DFT results

TaC (tantalum carbide), (110) slab, ~8 Å thick
functional: DFT-PBEsol
WF: 4.09 eV

(010)-oriented orthorhombic VTiSi2 surface (space group Cmmm), film thickness 8.4 Å
functional: DFT-PBEsol
WF: 3.97 eV